Calculated properties

* Al₂In₂PAs₃ (P3m1), (10-10) biaxial strain, ε = +1.2%: LDA calculated bandgap 0.35 eV